At the HSE06 on r2SCAN geometries level, an O atom (neighbours Zn at 1.89 Å (which has 4 O), Zn at 1.94 Å (3 O), In at 2.05 Å (4 O), Zn at 2.33 Å (5 O); 3.89 Å from the defect) at an O vacancy holding one H (charge -1; as H on metal; the missing O was bonded to 1 In and 3 Zn; nearest metals In at 1.4 Å, Zn at 2.2 Å, Zn at 2.4 Å, Zn at 3.0 Å and In at 3.2 Å) in InGaZnO₄ in the amorphous phase (remark: such values missed their lab check; a learned potential made the glass; metals trap two of the electrons, and in HSE06 such forms are almost never as stable as charge +1; includes a lasting rearrangement of the glass) shows a ¹⁷O quadrupole coupling constant (C_Q) of 4.19 MHz and an asymmetry parameter η of the electric field gradient tensor of 0.86. At the ωB97M-V//r2SCAN+rVV10 level, the etch step (*O)2(*S)SiF + HF(g) + H2O(g) → (*O)(*S)SiF2 + *OH + H2O(g) (HF breaking the Si-O back bond, with H2O as the proton's relay; S in place of one of the site's O neighbours) on α-cristobalite SiO₂(101) with 4.9 single Si-OH groups per nm² (1.63 nm² cell) (remark: r2SCAN+rVV10 missed its lab check on barriers) shows an activation barrier relative to the adsorbed state of 1.18 eV, a transition state energy with respect to the separated reactants of 0.05 eV and an activation energy of the reverse reaction, measured from the adsorbed products of 0.34 eV.